First-principles data

| Formula | Symmetry | Theory | Result |
|---|---|---|---|
| ordered ScGa₁.₅Al₀.₅ | #69 | r2SCAN | mean Bader charge (Sc) 1.39 e; mean Bader charge (Ga) -1.17 e; mean Bader charge (Al) 0.73 e |
| InRb₂CsSb₂ | #72 | r2SCAN+rVV10 | mean Bader charge (Cs) 0.67 e; mean Bader charge (Rb) 0.74 e; mean Bader charge (In) 0.38 e; mean Bader charge (Sb) -1.27 e |
| K2NaCrBr6 | P21/c | r2SCAN+U+rVV10 | mean Bader charge (K) 0.85 e; mean Bader charge (Na) 0.87 e; mean Bader charge (Cr) 1.52 e; mean Bader charge (Br) -0.68 e |
| PaHg₂Br₄ | #12 | r2SCAN+rVV10 | mean Bader charge (Hg) 0.02 e; mean Bader charge (Pa) 2.30 e; mean Bader charge (Br) -0.58 e |
| BaAu3Zn2 | Cmcm | r2SCAN | mean Bader charge (Ba) 1.37 e; mean Bader charge (Au) -0.74 e; mean Bader charge (Zn) 0.43 e |
| Mo₂Si | #140 | r2SCAN | mean Bader charge (Mo) 0.34 e; mean Bader charge (Si) -0.68 e |
| CrBiSe₂ | #166 | r2SCAN+rVV10 | mean Bader charge (Bi) 0.41 e; mean Bader charge (Cr) 1.26 e; mean Bader charge (Se) -0.84 e |
| La₇Li₈Ge₁₀ | #65 | r2SCAN | mean Bader charge (Li) 0.84 e; mean Bader charge (La) 1.41 e; mean Bader charge (Ge) -1.66 e |
| CaRhZn4 | F-43m | r2SCAN | mean Bader charge (Ca) 1.31 e; mean Bader charge (Rh) -0.83 e; mean Bader charge (Zn) -0.12 e |
| Al₄YGd₃O₁₂ | #6 | r2SCAN | mean Bader charge (Gd) 2.16 e; mean Bader charge (Y) 2.24 e; mean Bader charge (Al) 2.59 e; mean Bader charge (O) -1.59 e |
| NiCrSi | #189 | r2SCAN | mean Bader charge (Cr) 0.83 e; mean Bader charge (Ni) -0.60 e; mean Bader charge (Si) -0.23 e |
| Mn₂TaTi₂ | #63 | r2SCAN | mean Bader charge (Ti) 1.00 e; mean Bader charge (Ta) 0.24 e; mean Bader charge (Mn) -1.12 e |